Calculated properties

According to HISS, the (101) surface of V8Ru in I4/mmm (8.4 Å film) (remark: doubtful: it includes the strain energy of another functional's geometry) has a surface energy γ of 2.98 J/m^2. At the PBEsol level, CoNiCr4S8 in #119 (remark: doubtful) shows a lattice parameter a of 6.751 Å and a cell parameter along the c axis of 9.547 Å. At the PBEsol level, a (100) film of Fe3Ir (thickness ≈ 8 Å, indexed as {0001} in the underlying hexagonal cell) (remark: doubtful) shows a lattice parameter a of 4.387 Å, a unit-cell parameter b of 5.029 Å, a nearest-neighbor distance averaged over all atoms of 2.460 Å and a thickness t measured between outermost atomic centres of 6.053 Å. At the PBEsol level, LaMnIn5 in P4/mmm shows a density of states within about 0.4 eV of the Fermi energy of 0.612 states/eV per atom, a degree of spin polarisation around EF of -28.09 % and a maximum atom-resolved spin moment of 3.084 Bohr magnetons. At the PET-OMat-S (machine-learned potential) level, BaNiAuP in P4/nmm (remark: without LO-TO splitting) shows a top zone-centre optical mode of 314 cm^-1. According to PET-OMat-S (machine-learned potential), ordered TiTa0.5Nb1.5 in #2 has a bulk modulus of 143 GPa. At the LAK level, LiHfRhPb in #216 shows an atomic volume of 17.8 Å³/atom. At the r2SCAN level, a V_Pt⁰ center (site 2 of 4) in Y2TaPt9 in #123 (supercell size: 24 atoms) shows a mean radial shift ⟨Δr⟩ of the defect's first neighbours (negative if inward) of -0.023 Å and a max. displacement of host atoms of 0.124 Å.